First-principles data

compound & case & method & remark & result \\
\hline
Ru(0001)-(2×2) with 0.25 ML of O in hcp sites & C atom (in C2H6N; bonded to 3 H and N; C-N 1.47 Å) of the adsorbed product of the step Ti(NMe2)4 → Ti(NMe2)3* + NMe2*, at a coverage of 0.99/nm² & r²SCAN+rVV10 & the product may have lower forms & carbon–hydrogen bond length 1.10 Å; height z (z = 0 at the top heavy atom of the adsorbate-free surface) 1.6 Å \\
dissociation of adsorbed BCl$_2$ into adsorbed BCl and Cl on Mo(110) & - & rev-vdW-DF2 & - & B-Cl separation at the saddle point for the dissociating bond 2.18 Å; abs(ν$_{imag}$) at the TS, rigid slab 156 cm⁻¹; net adsorbate charge at the transition state from Bader analysis -0.95 e; ZPE difference between transition state and initial state -0.02 eV \\